Ti₃VCN₃ in R3m by GGA-PBEsol → lowest zone-center optical phonon frequency (negative if imaginary) 163.0 cm⁻¹
WTi₂VC₄ in R-3m, W-site Fe (Fe_W), on 1 of 4 sublattice sites by MACE-MPA-0 (machine-learned potential) → substitution energy 1.55 eV
BaGa₂B₂O₇ in Cmcm, neutral vacant Ga site (Va_Ga), supercell of 24 atoms by PBEsol+SOC → M_tot per cell 2.998 Bohr magnetons, maximum local spin moment 0.587 Bohr magnetons, maximum absolute local orbital moment 0.003 Bohr magnetons
La₂Ir₂Pt₂P₃ in I-4m2, (100) slab, 8.2 Å thick film by GGA-PBEsol → E_vac − EF 4.09 eV
MnCoGe in P-62m, (10-10) slab, 21.0 Å thick film by GGA-PBEsol → average nearest-neighbor distance 2.376 angstrom, distance between the top and bottom atomic planes of the slab 19.70 angstrom, minimum atomic pair distance r_min 2.284 angstrom
CuIn₂S₂Se₂ in C2, neutral vacant S site (Va_S), 35-atom supercell, referenced to the pure elements by GGA-PBEsol → formation energy E_f 1.13 eV
IrPt in P4/nmm, neutral vacant Ir site (Va_Ir), supercell of 32 atoms by r²SCAN+D3(BJ)-ATM+SOC → electronic density of states near the Fermi level (within about 0.4 eV) 1.029 states/eV per atom
Sr5BiAs2 in Fmmm, Ge substituting for As, 1 in 8 by HSE06 → electronic density of states near the Fermi level (within about 0.4 eV) 0.268 states/eV per atom
GaAl₄As₃Sb₂ in I-4m2 by r²SCAN → conduction-band effective mass 0.17 m_0
Au₄In₃Sb in Pmm2 by r²SCAN → E_f -0.19 eV/atom
Na₂BeGeSe₄ in I-4, Ge-site Al (Al_Ge), on 1 of 4 sublattice sites by HSE06 → calculated HOMO-LUMO energy gap ΔEHL 0.000 eV
B₂NP in Pmn2₁, (100) slab, 7.2 Å thick film by HSE06 → calculated E_gap 2.51 eV
SrAgCrTe₃ in P2₁/m, (001) slab, 9.4 Å thick film by BEEF-vdW → maximum local spin moment 3.392 Bohr magnetons
Fe₄Co₅Al₃ in Imm2 by PBEsol+SOC → electronic density of states near the Fermi level (within about 0.4 eV) 0.525 states/eV per atom, maximum local spin moment 2.617 Bohr magnetons, maximum absolute local orbital moment 0.049 Bohr magnetons
Sr₂Cu₂Zn in C2/m by BEEF-vdW → mean atomic volume 25.7 Å³ per atom
In₂Ga₂AlAs₅ in I-4m2, (100) slab, 8.2 Å thick film by HSE12s+SOC → electron affinity (EA) 3.83 eV